DFT results

Crystal; Space group; Case; Functional; Vacuum work function [eV]
TaMoB; -; slab cut parallel to the (001) plane, thickness t ≈ 8 Å (ordered-cell indices), W substitution at the outermost Mo sites; GGA-PBEsol; 4.01
MgScS2; R-3m; (11-20) surface, 9.0 Å film; DFT-LDA; 3.36
TaMnTe2; -; 2D sheet; GGA-PBEsol; 4.28
Ir4Rh; I4/m; (110) surface, 8.5 Å film; HSE; 5.22